Within r2SCAN meta-GGA, CaPt₃O₆ (space group Cmmm, No. 65) (at 600 kelvin) is found to have a κ_L,a of 18 W m⁻¹ K⁻¹, a b-direction phonon thermal conductivity k_ph of 15 W m⁻¹ K⁻¹ and a LTC along the c-axis of 22 W m⁻¹ K⁻¹.
Within r2SCAN+SOC, holes in CaSi7N10 (space group Pc) is found to have a highest power factor normalised by the relaxation time at 300 K of 8.4 ×10¹⁰ W/(m K² s), a highest power factor normalised by the relaxation time at 600 K of 12 ×10¹⁰ W/(m K² s) and a highest power factor normalised by the relaxation time at 900 K of 14 ×10¹⁰ W/(m K² s).
Mobile electrons in Ag₄Hg₃Sn₂Se₉ (space group P1, No. 1) was studied in HSE06+SOC, where its thermopower at 900 K for a doping level of 1e+18 cm⁻³ equals -407 uV/K, its thermopower at 900 K for a doping level of 1e+19 cm⁻³ equals -222 uV/K and its thermopower at 900 K for a doping level of 1e+20 cm⁻³ equals -83 uV/K.
Ag₂ZnSnTe₄ (space group I4̄, No. 82) was studied in r2SCAN+SOC (remark: The undoped crystal's own electrons and holes change the coefficient by 10 μV/K or more up to 10¹⁹ per cm³ at 600 K and up to 10¹⁹ at 900 K, and the second set's often at heavier doping and lower temperature too. Those values, of which some even have their sign reversed, hang on the gap, and on giving electrons and holes the same relaxation time. r2SCAN usually makes a gap too narrow. HSE06 gives these bands a gap of 0.69 eV), where its intrinsic S at 300 K equals -336 uV/K, its intrinsic S at 600 K equals -156 uV/K and its intrinsic S at 900 K equals -72 uV/K.
ErAu3Al7 (space group R-3c) was studied in r2SCAN meta-GGA, where its Er phonon band center equals 92 cm⁻¹, its Au phonon band center equals 103 cm⁻¹ and its Al phonon band center equals 258 cm⁻¹.
Mg4SnGe (space group R-3m) (at 600 K) was studied in r2SCAN meta-GGA, where its κ_L,a equals 2.9 W m⁻¹ K⁻¹, its b-direction phonon thermal conductivity k_ph equals 2.9 W m⁻¹ K⁻¹ and its LTC along the c-axis equals 2.6 W m⁻¹ K⁻¹.
Within r2SCAN+SOC, holes in HgZn2S3 (space group Fdd2) is found to have a thermopower at 600 K for a doping level of 1e+18 cm⁻³ of 677 uV/K, a thermopower at 600 K for a doping level of 1e+19 cm⁻³ of 479 uV/K, a thermopower at 600 K for a doping level of 1e+20 cm⁻³ of 284 uV/K and a thermopower at 600 K for a doping level of 1e+21 cm⁻³ of 113 uV/K.
Within r2SCAN+SOC, p-type conduction in Hg₂P₂O₇·2H₂O (space group P1̄, No. 2) (remark: The holes are so heavy that they may hop rather than move in bands, which the calculation assumes) is found to have a thermopower at 900 K for a doping level of 1e+18 cm⁻³ of 794 uV/K, a thermopower at 900 K for a doping level of 1e+19 cm⁻³ of 595 uV/K, a thermopower at 900 K for a doping level of 1e+20 cm⁻³ of 397 uV/K and a thermopower at 900 K for a doping level of 1e+21 cm⁻³ of 195 uV/K.